a Si dangling bond (three O back bonds) near the SiO2/Si(001) interface (model 2) (2.6 Å into the amorphous SiO2 from interface 1, total charge 0, reaction: Si-F + H2O → Si-OH + HF) was studied in HSE06 + transition-state theory with a kT/h prefactor (remark: one path at one site in one model; not checked against measurements), where its log10 of the zero-point-energy-corrected forward reaction frequency in Hz (s⁻¹) at 125 °C equals -6.0, its log10 of the zero-point-energy-corrected forward reaction frequency in Hz (s⁻¹) at 400 °C equals 2.0, its base-10 logarithm of the reverse rate constant (s⁻¹) including zero-point energy at 125 °C equals 3.7 and its base-10 logarithm of the reverse rate constant (s⁻¹) including zero-point energy at 400 °C equals 7.7.